First-principles data

Q: What does PBEsol (partly with r²SCAN force constants) + T-matrix and Boltzmann transport give for O on As's site in zinc-blende GaAs (space group F-43m) (charge -1, O relaxed off the site, no free-carrier scattering, 1e20 defects/cm³) (remark: the same calculation in r2SCAN missed its lab check on dopants that give free carriers; the defect's scattering is probably a little low; from a small supercell, whose images affect the defect strongly; rough, as an atom is too loosely held to be harmonic)?
A: The lattice thermal conductivity at 300 K (with only the defect's force-constant change) is 10.5 W/(m K).

Task: estimate the vdW-DF2 result for F2 adsorbate on a clean NiAl(110) substrate (coverage 1.08 per nm², reacted: split into 2 × F (on Al), 1 F-F bond opened).
Answer: shortest bond from adsorbate F to surface Al 1.89 Å

Q: What does r2SCAN give for hexagonal wurtzite AlN containing indium on 8.33% of cation sites, arranged as whole columns along [0001] (free of stress, Al44In4N48 per cell, coherent 180° polarization switching through the hexagonal layered form) (remark: not checked against measurements)?
A: The switching barrier is 299.1 meV per formula unit, the energy of the reversed state relative to the start, with the dopants left in place is 0.0 meV per formula unit and the spontaneous polarization (half the charge switched along c) is 132.3 μC/cm².

Task: estimate the r²SCAN+rVV10 result for the removal of one surface atom as TiCl4(g) on hydroxylated anatase TiO2(001), with 4.7 terminal OH per nm², after adsorbing 6.2 HCl per nm² (1.28 nm² cell) (remark: not checked against measurements; an upper bound).
Answer: removal energy (at the easiest site found, with any ligands taken from the surface) 2.84 eV

Task: estimate the r²SCAN on HSE06 geometries result for a Zn-vacancy complex (V_{Si}–Zn_{Si}) in diamond cubic silicon (charge -2, spin 1, about C3v symmetry, nucleus: Si with 4 Si at 2.35 to 2.37 Å, 2.37 Å from the atom with the most spin, mean of 6 alike) (remark: rough, as it's sensitive to the k-mesh; the isotropic part lacks core polarization).
Answer: isotropic ²⁹Si hyperfine coupling a -8.32 MHz and axial ²⁹Si hyperfine coupling b (A∥ = a + 2b) -1.98 MHz

Task: estimate the r2SCAN result for an O atom (bonded to 1 In and 2 Ga at 1.83 to 2.12 Å) in underdense amorphous InGaZnO4 of density 5.53 g/cm³ (defect-free, melt-quenched sample 5) (remark: such values missed their lab check; a learned potential made the glass).
Answer: quadrupole coupling C_Q of ¹⁷O 3.11 MHz and field-gradient asymmetry η 0.55

Q: What does r2SCAN give for the Σ35 (513)[11-2] symmetric tilt grain boundary in fcc Cu?
A: The shortest Cu-Cu distance is 2.34 Å.

Task: estimate the HSE06 (partly with r²SCAN force constants) + T-matrix and Boltzmann transport result for interstitial Ni in 4H-SiC (space group P63mc) (4H polytype, neutral, 1e20 defects/cm³, 300 K, relaxation-time approximation) (remark: the same calculation in r2SCAN missed its lab check; from a small supercell, whose images affect the defect strongly).
Answer: phonon frequency (below which 50% of the heat is carried) 2.7 THz and phonon mean free path (below which 50% of the heat is carried) 1000 nm

Q: What does PBEsol (partly with r²SCAN force constants) + T-matrix and Boltzmann transport give for a Zr-on-Si substitution in zinc blende GeSi (ordered structure, neutral charge state, off-center Zr) (remark: the same calculation in r2SCAN missed its lab check; from a small supercell, whose images affect the defect strongly; the real, disordered material conducts heat much less well)?
A: The lattice thermal conductivity at 300 K (1e17 defects/cm³) is 108 W/(m K), the lattice thermal conductivity at 300 K (1e18 defects/cm³) is 101 W/(m K), the lattice thermal conductivity at 300 K (1e19 defects/cm³) is 72.5 W/(m K), the lattice thermal conductivity at 300 K (1e20 defects/cm³) is 32.8 W/(m K) and the lattice thermal conductivity at 300 K (1e21 defects/cm³) is 11.5 W/(m K).

Q: What does rev-vdW-DF2//r²SCAN+rVV10 give for the reaction OH* + BuSH → SBu* + H2O (BuSH = butanethiol) on TiN(111) with a full monolayer of O at the next-layer N lattice sites and 1/3 ML H bonded to O (surface cell area 0.93 nm²) (remark: r2SCAN+rVV10 missed its lab check on barriers)?
A: The activation barrier (from the adsorbed state) is 2.89 eV and the transition-state energy (relative to the separated reactants) is 2.10 eV.

Q: What does LAK on r²SCAN geometries give for an O atom (bonded to 2 In and 1 Ga at 1.87 to 2.21 Å) in amorphous mixed oxide of indium, gallium and zinc in the atomic proportions 2:1:1 (defect-free, melt-quenched sample 7) (remark: such values missed their lab check; a learned potential made the glass)?
A: The quadrupole coupling C_Q of ¹⁷O is 5.60 MHz.

Task: estimate the r²SCAN+rVV10 on rescaled rev-vdW-DF2 geometries result for inward diffusion of H at the Mo(110) surface (the most weakly bound atom of an adsorbed layer of 14.3 H atoms/nm² (8 per cell), with the others left on the surface, from its most stable site on the surface to that up to 2.15 Å deep) (remark: not checked against measurements; the saddle leads to a state with another adatom moved).
Answer: overall barrier (without zero-point energy) 1.25 eV

Q: What does optB86b-vdW give for a 5-layer stack of MoS2 in AbA BaB CbC BcB CbC stacking (stacking listed bottom to top, anions in uppercase) (remark: not checked against measurements)?
A: The lattice constant (fixed at the lone layer's) is 3.161 Å, the interlayer binding energy (per interface) is 25.31 meV/Å², the electrostatic potential step (vacuum above minus below) is 58.2 mV and the out-of-plane 2D polarization (positive upward) is 0.515 pC/m.

Task: estimate the scalar-relativistic CCSD(T) result for a neutral O atom interacting with a neutral Co atom in vacuum (b = 0 trajectory on the lowest electronic state found, as a function of relative translational energy) (remark: not checked against measurements).
Answer: distance of closest approach (at 1 eV) 1.255 Å, distance of closest approach (at 3 eV) 1.205 Å, distance of closest approach (at 10 eV) 1.096 Å, distance of closest approach (at 30 eV) 0.937 Å, distance of closest approach (at 100 eV) 0.724 Å and distance of closest approach (at 300 eV) 0.549 Å

Q: What does ωB97X-D3(BJ) give for gaseous P(OMe)2⁺ (singlet, cation of: dimethoxophosphorus)?
A: The zero-point energy is 2.364 eV.

Task: estimate the ωB97M-V//PBE0-D3(BJ) result for the gas-phase reaction Be(NEtMe)2 → BeH(NEtMe) + MeN=CHMe (remark: not checked against measurements).
Answer: reaction enthalpy at 298 K 169.7 kJ/mol, Gibbs energy of reaction at 298 K and 1 bar 117 kJ/mol, Gibbs energy of reaction at 500 K and 1 bar 79 kJ/mol and Gibbs energy of reaction at 700 K and 1 bar 40 kJ/mol

Q: What does ωB97M-V//PBE0-D3(BJ) give for the gas-phase reaction RuCp2 + H2O → RuCp(OH) + CpH (remark: not checked against measurements; the saddle lies below the separated products; the barrier from the reactants' complex may be much higher)?
A: The activation enthalpy at 298 K (one step, from separated reactants) is 223.4 kJ/mol, the Gibbs energy of activation at 298 K and 1 bar (one step, from separated reactants) is 260 kJ/mol, the Gibbs energy of activation at 500 K and 1 bar (one step, from separated reactants) is 286 kJ/mol and the Gibbs energy of activation at 700 K and 1 bar (one step, from separated reactants) is 311 kJ/mol.

Task: estimate the harmonic transition-state theory on RPBE//rev-vdW-DF2 result for the ligand dissociation step Al[MeC(NiPr)2](C2H5)* → Al(C2H5)* + MeC(NiPr)2* on the Al/Co-terminated (110) facet of CoAl (iPr-amd: N,N'-diisopropylacetamidinate).
Answer: log10 of the forward rate constant in s⁻¹ (200 °C) -0.3, log10 of the forward rate constant in s⁻¹ (300 °C) 1.7, log10 of the forward rate constant in s⁻¹ (400 °C) 3.1 and log10 of the backward rate constant in s⁻¹ (300 °C, per site at unit coverages) 5.5

Task: estimate the r2SCAN result for a Zn atom (bonded to 4 O; 3.27 Å from the defect) at an O vacancy (charge 0; the missing O was bonded to 2 In and 2 Zn; nearest metals In at 1.4 Å, Zn at 2.1 Å, In at 2.7 Å, Zn at 3.2 Å and Zn at 3.3 Å) in amorphous indium-zinc oxide (1:3 In:Zn) (remark: such values missed their lab check; a learned potential made the glass; includes a lasting rearrangement of the glass).
Answer: quadrupole coupling C_Q of ⁶⁷Zn -25.7 MHz and field-gradient asymmetry η 0.53

Task: estimate the r²SCAN+rVV10 with HSE06 band edges result for a Si interstitial in wurtzite cadmium sulfide (remark: a further charge may be stable; a lower state may be missing).
Answer: lowest stable charge 0.00 e

Task: estimate the transition-state theory on rev-vdW-DF2//r²SCAN+rVV10 (no better than guessing on published processes) result for the initial uptake of MoO2Cl2 after the inhibitor (dimethylamino)trimethylsilane (100 Pa; a full layer wherever it stays) on bare Mo(110) versus bare amorphous HfO2 (precursor partial pressure 10 Pa) (remark: this method missed its lab check on sticking probabilities; first steps on ideal surfaces, not a film's selectivity; one patch of a glass that a learned potential made; the limits are for a further step that takes 1 s or no time; this approach missed its lab check on selectivity; uptake on Mo(110) may be too high; uptake on bare HfO2 is rough).
Answer: lower limit of log10 of the uptake rate on Mo(110) over that on bare HfO2 (250 °C) 0.0, lower limit of log10 of the uptake rate on Mo(110) over that on bare HfO2 (400 °C) 0.0, lower limit of log10 of the uptake rate on Mo(110) over that on bare HfO2 (550 °C) 0.0, upper limit of log10 of the uptake rate on Mo(110) over that on bare HfO2 (250 °C) 7.6, upper limit of log10 of the uptake rate on Mo(110) over that on bare HfO2 (400 °C) 9.7 and upper limit of log10 of the uptake rate on Mo(110) over that on bare HfO2 (550 °C) 3.3

Q: What does r²SCAN+rVV10 with HSE06 band edges give for Re on Sn's site in α-SnO (space group P4/nmm) (remark: a charge may not be stable; this method missed its lab check)?
A: The highest stable charge is 1 e and the lowest stable charge is 0.00 e.

Task: estimate the ωB97M-V//r²SCAN+rVV10 result for the reaction Al* + F* + Sn(acac)2(g) → Al(acac)* + SnF(acac)(g) at a top Al atom (originally bonded to 5 F) on (11-20) facet of α-AlF3 (1.39 nm² supercell) (remark: not checked against measurements).
Answer: reaction energy of the ligand's uptake -1.72 eV

Q: What does B2GP-PLYP-D3(BJ)//ωB97X-D3(BJ) give for the gas-phase ion-pair formation e⁻ + RuBr2(CO)4 → RuBr2(CO)3⁻ + CO⁺ + e⁻ (remark: not checked against measurements)?
A: The thermochemical threshold energy at 0 K is 12.36 eV.

Task: estimate the DD-PBE0 on r²SCAN+rVV10 geometries result for perovskite CaTiO3 with 5 Hf for Ti in 8 formula units (one quasi-random cell, stress-free, space group P1) (remark: not checked against measurements).
Answer: theoretical band gap 4.85 eV

Task: estimate the DD-PBE0 result for interstitial H in amorphous In-Sn-Zn oxide (In:Sn:Zn = 3:1:2) (145-atom sample no. 4) (remark: a learned potential made the glass; not checked against measurements).
Answer: transition level below conduction band (+1/-1, between each charge's most stable site, counting only the hydride at -1) -0.84 eV and transition level below conduction band (+1/-1, between each charge's most stable site) -0.27 eV

Task: estimate the PBEsol ΔSCF on r²SCAN+rVV10 geometries result for an N atom (bonded to 2 C and Si; one of 2 alike) of intact adsorbed SiH(NMe2)3 on F/a-Al2O3 at 7.2 F atoms nm⁻² (coverage = 0.90/nm2) (remark: its lab check passed, but had no case like this; one small patch, and a learned potential made the glass; the surface is metastable, as it has a lower form).
Answer: core-level N 1s binding energy (from the vacuum level of the adsorbate-free surface, calibrated to one measured line) 405.08 eV

Q: What does r²SCAN-D4//ωB97X-D3(BJ) give for the gas-phase abstraction Pt(CH3)2(cod) + OH → Pt(cyclo[CH2CH2CHCHCH2CHCHCH])(CH3)2 + H2O (cod: 1,5-cyclooctadiene) (remark: the same calculation in ωB97M-V missed its lab check on activation energies)?
A: The activation enthalpy at 298 K (from separated reactants, doublet path) is -44.7 kJ/mol.

Task: estimate the r²SCAN-D4//ωB97X-D3(BJ) result for the gas-phase dissociation ZrCl4(NCMe) → ZrCl4 + MeCN (NCMe: acetonitrile) (remark: not checked against measurements).
Answer: bond dissociation energy at 0 K 0.71 eV

Q: What does r²SCAN+rVV10 give for wurtzite GaN alloyed with La at 8.33% of the cation sites ((0001)-oriented film at +2% biaxial strain, single Ga44La4N48 special quasirandom structure) (remark: not checked against measurements)?
A: The electromechanical coupling kt² is 3.7 %.

Task: estimate the HSE06 on r²SCAN+rVV10 geometries result for Pca2₁ Hf0.5Zr0.5O2 with 6.25% Al on cation sites, compensated by vacancies on 1.56% of O sites (in-plane lattice fixed to the polar phase's (001) plane at 0% biaxial strain, most stable orientation of this phase, one Hf15Zr15Al2O63 special quasirandom structure) (remark: not checked against measurements).
Answer: theoretical band gap (counting any defect levels) 5.17 eV

Task: estimate the r2SCAN result for a H–H defect pair (H_{i}–H_{i}) in tungstenite (tungsten disulfide) (space group P6_3/mmc) (2H polytype, at the measured lattice, charge 0, C2h symmetry, atom: one of the defect's two H, with 1 H as neighbours).
Answer: single-atom (Einstein) wavenumber (stiffest axis, with all other atoms held) 2967 cm-1, single-atom (Einstein) wavenumber (middle axis, with all other atoms held) 599 cm-1 and single-atom (Einstein) wavenumber (softest axis, with all other atoms held) 464 cm-1